Simulation summary

Q: What does HSE give for Mg2AsP3 (#5)?
A: The density is 2.709 g/cm³, the mean distance to the nearest neighbour is 2.353 Å, the lattice constant a is 9.017 Å, the lattice constant b is 7.596 Å, the lattice constant c is 4.434 Å and the β of the conventional cell is 119.1 °.

Task: estimate the r²SCAN result for NbZrAs (#139).
Answer: lattice constant a 3.906 Å, lattice constant c 14.51 Å, density 7.771 g/cm³, mean distance to the nearest neighbour 2.764 Å, shortest distance from Nb to its first shell of neighbours 2.762 Å and longest distance from Nb to its first shell of neighbours 2.784 Å

Task: estimate the rVV10 result for NbPtS3Se (P3m1).
Answer: energy of formation -0.5 eV per atom

Task: estimate the HSE result for K2TeCl4I2 (#139) (under 4.5 GPa).
Answer: theoretical smallest direct gap 2.592 eV